Computed values

a free-standing (111) film of 5 cation layers cut from polar orthorhombic (Pca21) Hf0.5Zr0.5O2, polar axis c, Hf and Zr in alternate planes, with 4 H2O taken up on each face and 1 × (H⁺ taken off on the positive face and H⁺ added on the negative face) per 45 Å² cell | r²SCAN+rVV10 (remark: not checked against measurements) | effective coordination number in cation layer 1 (counted from the polarization's positive face) 6.9 | effective coordination number in cation layer 2 (counted from the polarization's positive face) 6.8 | effective coordination number in cation layer 3 (counted from the polarization's positive face) 6.8 | effective coordination number in cation layer 4 (counted from the polarization's positive face) 6.7 | effective coordination number in cation layer 5 (counted from the polarization's positive face) 6.7
free-standing (101) slab of polar orthorhombic (Pca21) ZrO$_{2}$ with 8 cation layers, polar axis: c, adsorbed HF: 3 per face, cell area: 37 Å² | r²SCAN+rVV10 (remark: not checked against measurements; it may have no barrier to the lower form; only metastable) | effective coordination number in cation layer 1 (counted from the polarization's positive face) 6.6 | effective coordination number in cation layer 2 (counted from the polarization's positive face) 6.8 | effective coordination number in cation layer 3 (counted from the polarization's positive face) 6.7 | effective coordination number in cation layer 4 (counted from the polarization's positive face) 6.3 | effective coordination number in cation layer 5 (counted from the polarization's positive face) 6.5 | effective coordination number in cation layer 6 (counted from the polarization's positive face) 6.2
free-standing ($\bar{1}$11) slab of monoclinic (P21/c) HfO$_{2}$ with 6 cation layers, adsorbate-free | r²SCAN+rVV10 (remark: not checked against measurements) | effective coordination number in cation layer 1 (counted from the surface, mean of both faces) 5.8 | effective coordination number in cation layer 2 (counted from the surface, mean of both faces) 6.8 | effective coordination number in cation layer 3 (counted from the surface, mean of both faces) 6.8